Q: What does HISS give for an O vacancy near the interface in HfO2/SiO2/Si(001) (0.7 Å into the amorphous SiO2 from interface 1, the upper (001) face of Si against SiO2, total charge 0, reaction: Si-Si + HF → Si-F + H-Si) (remark: one path at one site in one model; an end point may not be fully relaxed; the path dips below its start; the reactants have a lower arrangement; not checked against measurements)?
A: The energy of the initial state relative to the neutral site alone and HF in the gas is -0.11 eV.

Task: estimate the hybrid DFT (HSE06) result for a regular Al-O bond near the interface of Al2O3 on Al0.25Ga0.75N(0001) (1.6 Å into the amorphous Al2O3 from interface 1, the Ga face, (0001), of Al0.25Ga0.75N against Al2O3, total charge 0, reaction: among the atoms of Al-O + HF, a step that breaks O-Al, Al-F, O-H and Al-F and forms O-H, O-Al, Al-F and Al-F) (remark: one path at one site in one model; not checked against measurements).
Answer: energy of the initial state relative to the neutral site alone and HF in the gas -0.82 eV and energy of the final state relative to the neutral site alone and HF in the gas 1.26 eV